DFT results

At the r2SCAN+U level, monoclinic F7MnYb (P2_1, No. 4) shows an electron density of states mass of 17 m_e, an effective density of conduction states at 300 K of 1.8e+21 per cm³, a distance to the next conduction band of its spin of 0.00 eV, a distance to the conduction bottom of the other spin of 2.07 eV, a hole density of states mass of 26 m_e and an effective density of valence states at 300 K of 3.3e+21 per cm³.
At the r²SCAN level, tetragonal FNdSe (P4/nmm, No. 129) shows an electron density of states mass of 0.45 m_e, an effective density of conduction states at 300 K of 7.5e+18 per cm³, a distance to the next conduction band of 1.37 eV, a hole mass of 0.55 m_e, a hole density of states mass of 1.6 m_e and an effective density of valence states at 300 K of 4.9e+19 per cm³.
According to r²SCAN, wurtzite-derived beta-CuGaO2 has an electron density of states mass of 0.88 m_e, an effective density of conduction states at 300 K of 2.1e+19 per cm³, a distance to the next conduction band of 3.19 eV, a hole mass of 15 m_e, a hole density of states mass of 19 m_e and an effective density of valence states at 300 K of 2.2e+21 per cm³.
According to r²SCAN, rhombohedral AgAsF6 (R-3, No. 148) has an electron density of states mass of 0.63 m_e, an effective density of conduction states at 300 K of 1.3e+19 per cm³, a distance to the next conduction band of 3.67 eV, a hole mass of 35 m_e and a distance to the next valence band of 0.00 eV.
According to r2SCAN+rVV10, tetragonal CaGa2Se4 (I422, No. 97) has an electron density of states mass of 0.33 m_e, an effective density of conduction states at 300 K of 4.7e+18 per cm³, a distance to the next conduction band of 1.81 eV, a hole mass of 0.70 m_e, a hole density of states mass of 2.0 m_e and an effective density of valence states at 300 K of 7e+19 per cm³.
According to r2SCAN+rVV10, orthorhombic F2ORb4 (Pbam, No. 55) has an electron density of states mass of 0.45 m_e, an effective density of conduction states at 300 K of 7.7e+18 per cm³, a distance to the next conduction band of 0.81 eV, a hole mass of 8.3 m_e, a hole density of states mass of 12 m_e and an effective density of valence states at 300 K of 1e+21 per cm³.
According to r2SCAN+rVV10, monoclinic PaSe6Tl2Y2 (C2/m, No. 12) has an electron density of states mass of 3.2 m_e, an effective density of conduction states at 300 K of 1.4e+20 per cm³, a distance to the next conduction band of its spin of 0.02 eV, a distance to the conduction bottom of the other spin of 0.21 eV, a hole density of states mass of 14 m_e and an effective density of valence states at 300 K of 1.3e+21 per cm³.
At the r2SCAN+rVV10 level, monoclinic AsAuKS3 (C2/m, No. 12) shows an electron density of states mass of 0.76 m_e, an effective density of conduction states at 300 K of 1.7e+19 per cm³, a distance to the next conduction band of 0.81 eV, a hole mass of 0.83 m_e, a hole density of states mass of 1.1 m_e and an effective density of valence states at 300 K of 2.8e+19 per cm³.
At the r2SCAN+rVV10 level, monoclinic Cl6ErK3 (P2_1/c, No. 14) shows an electron density of states mass of 1.4 m_e, an effective density of conduction states at 300 K of 4e+19 per cm³, a distance to the next conduction band of 0.06 eV, a hole mass of 9.2 m_e, a hole density of states mass of 8.4 m_e and an effective density of valence states at 300 K of 6.1e+20 per cm³.
According to r²SCAN, monoclinic BeP (C2/m, No. 12) has an electron density of states mass of 0.63 m_e, an effective density of conduction states at 300 K of 1.3e+19 per cm³, a distance to the next conduction band of 3.18 eV, a hole mass of 0.38 m_e, a hole density of states mass of 0.96 m_e and an effective density of valence states at 300 K of 2.4e+19 per cm³.
At the r2SCAN+rVV10 level, monoclinic C8H5LiO4 (P2_1/c, No. 14) shows an electron density of states mass of 7.1 m_e, an effective density of conduction states at 300 K of 4.7e+20 per cm³, a distance to the next conduction band of 0.00 eV, a hole mass of 2.5 m_e, a hole density of states mass of 4.8 m_e and an effective density of valence states at 300 K of 2.6e+20 per cm³.
According to r2SCAN+rVV10, rhombohedral Cl6CuLiSn2 (R3, No. 146) has an electron density of states mass of 0.77 m_e, an effective density of conduction states at 300 K of 1.7e+19 per cm³, a distance to the next conduction band of 0.81 eV, a hole mass of 11 m_e, a hole density of states mass of 22 m_e and an effective density of valence states at 300 K of 2.5e+21 per cm³.